First-principles data

With LDA, we obtain for Ge2 Sc2 Te5 (P-3m1, trigonal) (+1.5% biaxial strain in the (0001) plane) a calculated band-gap energy of 0.6 eV.
Calculations on Hg9 K1 Ni2 (P6/mmm, hexagonal) with PBE yield a calculated band-gap energy of 0.0 eV.